formula & system & theory & remark & result \\
\hline
Ga on As's site near the interface of pseudomorphic Al0.25Ga0.75As on GaAs(001) & 4.9 Å into the Al0.25Ga0.75As from interface 1, at a site bonded to 1 Al + 3 Ga, Fermi level at the VBM of GaAs, against α-Ga and grey As & r²SCAN & one site in one model; not checked against measurements & formation energy (q = +1) 2.82 eV; formation energy (q = 0) 2.71 eV; formation energy (q = -1) 2.89 eV; formation energy (q = -2) 3.44 eV \\
(501)[010] symmetric tilt grain boundary in θ-CuAl2 & - & PBEsol & not checked against measurements & work of separation per unit area 2.58 J m⁻² \\
gaseous ZnCl & - & ωB97X-D3(BJ) & - & magnitude of the dipole moment 2.84 D \\
gas-phase reaction Al(CH3)ClI → Al(CH3)Cl + I & - & rev-vdW-DF2//PBE0-D3(BJ) & not checked against measurements & molar enthalpy of reaction at 298 K 326.0 kJ/mol \\
CH$_3$N(CH$_3$)CH$_2$C(CH$_3$)(O)O* + O* → CH$_3$N(CH$_3$)CHC(CH$_3$)(O)O* + OH* step on the (111) surface of Cu & - & rev-vdW-DF2 & not checked against measurements & reaction energy with each species adsorbed separately 0.16 eV \\
silicon & complex of substitutional Pd and H in an interstitial position, charge 0, spin 1/2, about C1 symmetry, nucleus: Si with 4 Si at 2.35 to 2.36 Å, 3.83 Å from the atom with the most spin & HSE06 & the isotropic part lacks core polarization & ²⁹Si principal hyperfine coupling constant (smallest in magnitude) -15.6 MHz; middle principal silicon-29 HFC value by magnitude -16.1 MHz; largest-magnitude principal component of A(²⁹Si) -27.3 MHz \\
AlHF$_2$/RhAl(110) with mixed Al/Rh termination & - & detailed balance with unit sticking on r2SCAN+rVV10//rev-vdW-DF2 & the same calculation in rev-vdW-DF2 missed its lab check on binding energies & lg(k$_{des}$/s⁻¹) at T = 200 °C -14.7; lg(k$_{des}$/s⁻¹) at T = 300 °C -9.2; lg(k$_{des}$/s⁻¹) at T = 400 °C -5.4 \\
clean Ru(0001) surface & reaction [C5H14NSi]* + Hf(OiPr)4 → OiPr* + [C5H14NSi]Hf(OiPr)3* (Hf(OiPr)4 = tetraisopropoxohafnium) at a full inhibitor layer of (dimethylamino)trimethylsilane (bound by SiMe3(NMe2) → SiC5H14N* + ½ H2; 1.9 per nm²), 1.57 nm² cell & r2SCAN+rVV10 & not checked against measurements & E(adsorbed products) − E(separated reactants) 0.25 eV \\
V_O + 2 H near the a-HfO$_2$/a-In$_2$O$_3$ interface & 1.0 Å into the amorphous HfO2 from interface 1 & HSE06 & one site in one model; a lower structure may be missing; the passivant doesn't stay bonded at the defect; not checked against measurements & dissociation energy into 2 separate interstitial H atoms 5.4 Å into amorphous HfO$_2$ (positive if bound), Fermi level at the valence band maximum of amorphous In$_2$O$_3$ 0.00 eV; dissociation energy into 2 separate interstitial H atoms 5.4 Å into amorphous HfO$_2$ (positive if bound), Fermi level at midgap in amorphous In$_2$O$_3$ 0.00 eV; E$_b$ (positive = bound) vs. 2 isolated interstitial H atoms 5.4 Å into a-HfO$_2$, E$_F$ at the CBM of a-In$_2$O$_3$ 0.00 eV \\
B$_2$SiV$_5$ T2 phase & r2SCAN structure & PBEsol & - & average Fermi velocity 2.93 ×10⁵ m/s \\
Rh(111) + 4.0 F nm⁻² (terrace) & etch step *RhF2 + *F → RhF3(g) (the Rh is an adatom, and takes F from the terrace), 0.99 nm² cell & r2SCAN+rVV10 & its electronic state is in doubt; r2SCAN+rVV10's magnetism here may be an artefact & ZPVE correction to the reaction barrier -0.01 eV \\
gaseous Ta(NEt)Br3⁻ & doublet, anion of: tribromo(ethylimido)tantalum & ωB97X-D3(BJ) & - & Ta Hirshfeld charge 0.36 e; Hirshfeld charge on the ethylimido ligand -0.38 e; least positive Hirshfeld charge at a single Br center -0.35 e; maximum Hirshfeld atomic charge q$_{max}$(Br) -0.29 e; spin population (Hirshfeld) of the tantalum atom 0.82; Hirshfeld spin population on the ethylimido ligand -0.02 \\